Task: estimate the r2SCAN meta-GGA result for an In atom (bonded to 6 O at 2.15 to 2.28 Å) in amorphous In-Ga-O with In:Ga = 1:2 (defect-free quenched configuration #4) (remark: such values missed their lab check, which had only other elements; a learned potential made the glass).
Answer: ¹¹⁵In quadrupolar coupling constant C_Q -109 MHz and quadrupolar asymmetry parameter η$_Q$ 0.82

Q: What does r2SCAN meta-GGA give for an In atom (bonded to 6 O; 2.61 Å from the defect) at interstitial H (charge +1; as a hydroxyl; nearest metals Ga at 2.4 Å, In at 2.6 Å, In at 2.6 Å, In at 2.7 Å and In at 2.9 Å) in amorphous In-Ga-O with In:Ga = 1:1 (remark: such values missed their lab check, which had only other elements; a learned potential made the glass)?
A: The ¹¹⁵In quadrupolar coupling constant C_Q is 148 MHz and the quadrupolar asymmetry parameter η$_Q$ is 0.51.

Task: estimate the LAK on r2SCAN geometries result for an In atom (bonded to 5 O; to 6 O without the defect; 3.92 Å from the defect) at an O vacancy (charge 0; the missing O was bonded to 2 In and 2 Ga; nearest metals In at 1.8 Å, Ga at 1.8 Å, In at 2.1 Å, Ga at 2.3 Å and Ga at 3.7 Å) in amorphous In-Ga-O with In:Ga = 2:1 (remark: such values missed their lab check, which had only other elements; a learned potential made the glass).
Answer: ¹¹⁵In quadrupolar coupling constant C_Q 366 MHz

Q: What does LAK on r2SCAN geometries give for an In atom (bonded to 6 O; 3.13 Å from the defect) at interstitial H (charge -1; as H on metal; nearest metals In at 1.8 Å, In at 2.3 Å, In at 2.5 Å, In at 3.1 Å and In at 3.1 Å) in amorphous In-Zn-O with In:Zn = 5:1 (remark: such values missed their lab check, which had only other elements; a learned potential made the glass; usually not the lowest form at this charge; includes a lasting rearrangement of the glass)?
A: The ¹¹⁵In quadrupolar coupling constant C_Q is -213 MHz.

Q: What does r2SCAN meta-GGA give for an In atom (bonded to 6 O; 3.91 Å from the defect) at two interstitial H from a split H2 (charge 0; as one H on metal and a hydroxyl; the metals nearest to either H are Zn at 1.8 Å, In at 2.0 Å, Zn at 2.5 Å, In at 2.6 Å and In at 2.6 Å) in amorphous In-Zn-O with In:Zn = 2:1 (remark: such values missed their lab check, which had only other elements; a learned potential made the glass)?
A: The ¹¹⁵In quadrupolar coupling constant C_Q is 218 MHz and the quadrupolar asymmetry parameter η$_Q$ is 0.57.

Q: What does LAK on r2SCAN geometries give for an In atom (bonded to 5 O; to 6 O without the defect; 2.89 Å from the defect) at an O vacancy holding two H (charge +2; as one H on metal and a hydroxyl; the missing O was bonded to 3 In; nearest metals In at 2.2 Å, In at 2.3 Å, In at 2.4 Å, In at 3.2 Å and In at 3.2 Å) in amorphous In2O3 (remark: such values missed their lab check, which had only other elements; a learned potential made the glass)?
A: The ¹¹⁵In quadrupolar coupling constant C_Q is -329 MHz.

Q: What does LAK on r2SCAN geometries give for an In atom (neighbours O at 2.07, 2.13, 2.18, 2.21, 2.26 and 2.31 Å; nearest metal In at 2.96 Å; 2.97 Å from the defect) at interstitial H (charge +1; as a hydroxyl; nearest metals In at 2.6 Å, In at 2.7 Å, In at 2.7 Å, Ga at 2.8 Å and In at 3.0 Å) in amorphous 3:2:1 indium-gallium-zinc oxide (remark: such values missed their lab check, which had only other elements; a learned potential made the glass)?
A: The ¹¹⁵In quadrupolar coupling constant C_Q is 108 MHz and the quadrupolar asymmetry parameter η$_Q$ is 0.67.

Q: What does HSE06 on r2SCAN geometries give for an In atom (bonded to 5 O; 3.06 Å from the defect) at interstitial H (charge -1; as H on metal; nearest metals In at 1.7 Å, In at 2.0 Å, In at 3.1 Å, In at 3.5 Å and Ga at 3.7 Å) in amorphous 10:1:1 indium-gallium-zinc oxide (remark: such values missed their lab check, which had only other elements; a learned potential made the glass; usually not the lowest form at this charge)?
A: The ¹¹⁵In quadrupolar coupling constant C_Q is 346 MHz.

Task: estimate the r2SCAN meta-GGA result for an In atom (bonded to 6 O at 2.10 to 2.27 Å) in amorphous In-Ga oxide (In:Ga = 3:1) (defect-free, quenched sample 5) (remark: such values missed their lab check, which had only other elements; a learned potential made the glass).
Answer: ¹¹⁵In quadrupolar coupling constant C_Q 201 MHz and quadrupolar asymmetry parameter η$_Q$ 0.78

Q: What does HSE06 on r2SCAN geometries give for an In atom (bonded to 6 O; to 5 O without the defect; 3.88 Å from the defect) at interstitial H (charge -1; as H on metal; nearest metals Zn at 1.7 Å, Zn at 1.7 Å, Zn at 2.5 Å, Zn at 2.7 Å and In at 3.0 Å) in amorphous 2:1:3 indium-gallium-zinc oxide (remark: such values missed their lab check, which had only other elements; a learned potential made the glass; usually not the lowest form at this charge; includes a lasting rearrangement of the glass; the sign means little, as η is near 1)?
A: The ¹¹⁵In quadrupolar coupling constant C_Q is -166 MHz.

Task: estimate the HSE06 on r2SCAN geometries result for an In atom (bonded to 6 O at 2.10 to 2.41 Å) in amorphous In-Ga-Zn oxide (In:Ga:Zn = 4:1:1) (defect-free, quenched sample 6) (remark: such values missed their lab check, which had only other elements; a learned potential made the glass).
Answer: ¹¹⁵In quadrupolar coupling constant C_Q 209 MHz